Computed values

pristine Ru(0001), Ru atom (in C12H13Ru; bonded to 8 C, and to 3 Ru of the surface) of reacted (benzene)(1,3-cyclohexadiene)ruthenium (split into C12H13Ru (on Ru) and H (on Ru)), surface coverage 0.99 nm⁻² by PBEsol ΔSCF on r2SCAN+rVV10 geometries (remark: its lab check passed, but had no case like this; other products may be lower; less sure for a transition metal in a compound) => Ru 3d5/2 XPS peak position on a Fermi-referenced binding-energy scale calibrated with one measured line 280.05 eV, Ru 3d5/2 BE shift from the substrate signal 0.06 eV
bare RuAl(110) surface, surface Ru atom (bonded to 6 Al and 4 Ru, and to S of the adsorbate; 0.2 Å above the adsorbate-free surface's top heavy atom) beside reacted SF6 (split into F3S (on Ru), 2 × F (on Al and Ru) and F (on Al)), surface coverage 1.00 nm⁻² by RPBE ΔSCF on r2SCAN+rVV10 geometries (remark: its lab check passed, but had no case like this; its calibration, in a metal, may not carry over; other products may be lower) => Ru 3d5/2 XPS peak position on a Fermi-referenced binding-energy scale calibrated with one measured line 279.49 eV